Task: estimate the vdW-DF3-opt1 result for HgZn2P6F6 (C2/m).
Answer: mean electron mass 0.21 m_e

Q: What does r²SCAN give for TaMo2S6 (C2/m)?
A: The calculated band gap is 0.00 eV.

Q: What does r²SCAN give for MoAg4 (I4/mmm) (on the lattice of MoPt4) (remark: doubtful)?
A: The density of states within about 0.2 eV of the Fermi level is 0.378 states/eV per atom.

Task: estimate the r²SCAN result for AgCoCaSi2 (I-4m2) (cell parameters taken from CaCoCuSi2).
Answer: transverse speed of sound in a polycrystal 3.655 km/s and elastic Debye temperature 487.8 K

Task: estimate the r²SCAN result for Al4BPAs4 (Imm2).
Answer: mean electron mass 0.33 m_e

Q: What does SevenNet-l3i5 (machine-learned potential) give for Y2BaS2 (I4/mmm) (remark: doubtful: it relaxed to a cell whose proportions differ from the given one's by over 8%)?
A: The lowest optical phonon at the zone centre (negative if imaginary) is 52.58 cm⁻¹.

Q: What does DD-RSH-CAM give for TlScTe2O8 (P-3m1)?
A: The calculated smallest direct gap is 6.189 eV.

Q: What does vdW-DF-cx give for Sn3Mg4GeAs8 (P1) (+2% [001] uniaxial strain)?
A: The calculated band gap is 0.61 eV.

Task: estimate the AM05 result for K4Cd4As2BiSb (I4mm) (-2.4% biaxial strain parallel to (110)).
Answer: volume 28.8 Å³/atom

Task: estimate the GGA-PBEsol result for Ru4Ti3 (I4/mmm).
Answer: energy of formation -0.24 eV/atom

Q: What does HSE give for Mn3FeB3C (Pm) (+1.6% biaxial strain in the (001) plane) (remark: doubtful: it relaxed to a cell whose proportions differ from the given one's by over 8%)?
A: The calculated band gap is 0.00 eV.

Task: estimate the GFN1-xTB (tight binding) result for W7Al (P4/mmm).
Answer: lowest optical phonon at the zone centre (negative if imaginary) 58.28 cm⁻¹

Q: What does SCAN give for NiCaSi2 (Cmmm)?
A: The density of states within about 0.2 eV of the Fermi level is 0.362 states/eV per atom.

As measured, unstrained Fe13Ge3 (Pm-3m) has a = 5.763 Å.
Q: What does GGA-PBEsol give for Fe13Ge3 (Pm-3m) (-3% [111] uniaxial strain)?
A: The lattice constant a is 5.594 Å, the density is 8.962 g/cm³, the mean distance to the nearest neighbour is 2.358 Å, the shortest distance from Fe to its first shell of neighbours is 2.338 Å, the longest distance from Fe to its first shell of neighbours is 2.464 Å and the mean transverse strain is 0.598 %.

Q: What does r2SCAN+rVV10 give for FeGe2F6 (P-1)?
A: The largest spin moment on one atom is 3.711 μB.

Q: What does HSE12s+SOC give for PbRu2La2Si (P4mm)?
A: The volume is 23.6 Å³/atom.